Computed values

Within PBEsol, a neutral palladium vacancy (next to 6 Ag, 2 Mg and 4 Pd) in monoclinic MgPd6Ag5 in No. 12 (36-atom cell, from the pure elements) is found to have an E_f of 1.3 eV. Neutral titanium on the aluminum site in orthorhombic TiCoAl in No. 63 (36-atom cell, from the pure elements) was studied in HSE06 (remark: doubtful: it includes the strain energy of another functional's geometry), where its E_f equals 1.1 eV. Within GAM, neutral manganese on the sulfur site in trigonal MnS2O6F2 in No. 147 (33-atom cell, from the pure elements) (remark: doubtful: it includes the strain energy of another functional's geometry) is found to have an E_f of 2.1 eV. A neutral Al-on-As antisite in In3AlAsSb3 in C2 (48-atom cell, from the pure elements) was studied in MS0 (remark: doubtful: it includes the strain energy of another functional's geometry), where its E_f equals 2.0 eV. Within r2SCAN, a neutral Pd vacancy in Ba2PtPdGa6 in R-3m (40-atom cell, from the pure elements) is found to have an E_f of 1.8 eV. Neutral hafnium on the aluminum site (site 2 of 3) in monoclinic HfRh6Al5 in No. 12 (36-atom cell, from the pure elements) was studied in PBEsol, where its E_f equals 0.8 eV. Within HSE06, a neutral Cu interstitial in Ga2Al4P3Sb3 in Pm (48-atom cell, from the pure elements) (remark: doubtful: it includes the strain energy of another functional's geometry) is found to have an E_f of 1.8 eV. Neutral indium on the gallium site (site 3 of 3) in trigonal InGaSeTe in No. 156 (36-atom cell, from the pure elements) was studied in rVV10, where its E_f equals -0.1 eV. Within SevenNet-0+D3(BJ) (machine-learned potential), a neutral H interstitial in RbBe2F5 in C2 (32-atom cell, from the pure elements) is found to have an E_f of 2.5 eV. Neutral aluminum on the antimony site (next to 1 Al and 3 In) in trigonal InAl2PSb2 in No. 156 (54-atom cell, from the pure elements) was studied in PET-OMat-S (machine-learned potential), where its E_f equals 1.1 eV. Neutral rhodium on the gallium site (next to 3 Pd, 2 Rh and 6 Ti) in hexagonal Ti2RhPdGa2 in No. 187 (36-atom cell, from the pure elements) was studied in r2SCAN, where its E_f equals 0.3 eV. Neutral oxygen at an interstitial site in triclinic ordered ReSe0.5Te1.5 in No. 2 (36-atom cell, from the pure elements) was studied in r2SCAN+rVV10, where its E_f equals -0.6 eV.